DFT results

At the DD-RSH-CAM level, C7H6N2 (P21) shows a theoretical direct band gap of 6.140 eV.